Simulation summary

Crystal  Case  Method  Remark  Result
tetragonal (P42/nmc) Hf0.5Zr0.5O2 with Al on 6.25% of the cation sites, Ce on 3.12% of the cation sites and compensating vacancies on 1.56% of the O sites  stress-free, one quasi-random Zr15Hf14Al2CeO63 cell  DFT-PBEsol  the same calculation in r2SCAN+rVV10 missed its lab check; the tetragonal cell is distorted, and is tetragonal only on average; the cell is held, and may deform if free  mean static relative permittivity at constant strain 35.8; smallest principal value of εr^S (static) 21.4; middle principal static relative permittivity at fixed strain 41.0; largest principal static dielectric constant at fixed strain 45.1
rutile TiO2 with 2 Al for Ti and 1 O vacancy in 16 formula units  lowest arrangement found, (101) film at +1% biaxial strain, space group P1, the ideal rutile cell's axes, single domain at 0 K and fixed strain  DFT (LDA)  the same calculation in r2SCAN+rVV10 missed its lab check; the rutile cell can't hold a distortion that may lower it; a very soft mode makes the permittivity uncertain normal to the film; functionals disagree over twofold along one direction; for one orientation of the dopants; the cell is polar, so this may be a frozen ferroelectric's response; undoped rutile TiO2 comes out much too soft  ⟨εs⟩ 487; static k value in the film thickness direction 760; static εr (E ∥ a) 128; static relative permittivity along the b axis 124; static εr along c 1210
perovskite (SrTiO3)_8 containing 3 Sr-site Y and 3 Ti-site Al  single quasirandom supercell, lattice fixed at its zero-stress parameters, P1 symmetry, a ≤ b ≤ c in pseudocubic notation, single-domain state at 0 K  DFT (LDA)  the same calculation in r2SCAN+rVV10 missed its lab check; the cell is polar, so this may be a frozen ferroelectric's response; omits the quantum motion that keeps real SrTiO3 non-polar  ⟨εs⟩ 63.6; static εr (E ∥ a) 71.5; static relative permittivity along the b axis 78.6; static εr along c 40.6
polar orthorhombic (space group No. 29) HfO2 co-substituted with Y (12.5% of cation sites) and Ce (6.25% of cation sites) plus compensating O-site vacancies (3.12% of O sites)  unstressed, disorder represented by a single Hf26Y4Ce2O62 quasirandom cell  r2SCAN+rVV10  the polar phase is strongly distorted  mean static relative permittivity at constant strain 25.6; clamped static relative permittivity along a (long axis) 20.9; strain-clamped static dielectric constant εbb 26.2; clamped static relative permittivity along the polar axis c 29.6